First-principles data

DFT (PBEsol) predicts that the band of the bend of OH bonded to two Zr (the 4th highest in wavenumber of 4 such; one mode per cell) at the reacting site after the step O-H* + MoO2Cl2 → O-MoO2Cl* + HCl on hydroxylated monoclinic ZrO2(-111), with 4.5 bridging OH per nm² (1.3 nm² cell) (remark: not checked against measurements; the product may have lower forms) has an infrared intensity (per cell, field normal to the surface) of 17 km/mol. DFT (r2SCAN) gives Zn incorporated on the Al sublattice (ZnAl) in cubic Al$_3$Sc (Pm$\bar{3}$m) a relaxation volume (216-site supercell) of -1.3 Å³, a distance from the defect atom to the nearest Al atom of 2.87 Å and a Bader charge of the Zn defect atom of -0.77 e.